DFT results

r2SCAN predicts that the (11-20) surface of In3SnO6 in R-3 has a surface energy per unit area of 0.6 J/m2.
r2SCAN gives the (103) tetragonal TaMo3 surface in P4/mmm a surface energy per unit area of 3.3 J/m2.
r2SCAN gives the (120) surface of Mg2GaSbN4 in Pmn21 a surface energy per unit area of 1.5 J/m2.
r2SCAN gives the (40-3) monoclinic Ta2W3Si10 surface in C2/m a surface energy per unit area of 2.4 J/m2.
r2SCAN predicts that the (2-1-12) trigonal BiGeAsO6 surface in P312 has a surface energy per unit area of 0.9 J/m2.
r2SCAN gives the (001) tetragonal Sr5CaPb2O8 surface in I-42m a surface energy per unit area of 0.5 J/m2.
r2SCAN predicts that the (100) monoclinic ScGaTi4Nb2O16 surface in P2 has a surface energy per unit area of 1.8 J/m2.
r2SCAN predicts that the (10-14) surface of Nb3VB8 in P6/mmm has a surface energy per unit area of 1.9 J/m2.
r2SCAN gives the (111) tetragonal Th3As4 surface in P4/nmm a surface energy per unit area of 0.9 J/m2.
r2SCAN predicts that the (100) triclinic Ge4MoO11 surface in P-1 has a surface energy per unit area of 0.4 J/m2.
r²SCAN+rVV10 gives the (11-1) monoclinic Tl2SrSb4Si4O20 surface in Pc (remark: perhaps lowered by a distortion) a surface energy per unit area of 1.4 J/m2.
r2SCAN predicts that the (101) tetragonal GeSi4C5 surface in I-4m2 (remark: may be polar) has a surface energy per unit area of 3.1 J/m2.